Compound; Symmetry; System; Functional; Bader partial charge q on one arsenic atom lying 1.6 Å from the defect center [e]; Mean Bader charge per atom for 3 Ga atoms lying 2.6 Å from the defect center [e]; Mean Bader charge per atom for 3 As atoms lying 3.4 Å from the defect center [e]; Mean Bader charge per atom for 5 As atoms lying 3.9 Å from the defect center [e]; Bader partial charge q on one gallium atom lying 4.3 Å from the defect center [e]; Mean Bader charge per atom for 3 As atoms lying 4.7 Å from the defect center [e]
zinc-blende GaAs; F-43m; As on Ga's site next to O on As's site, charge +1; r²SCAN; 0.10; 0.91; -0.48; -0.66; 0.66; -0.66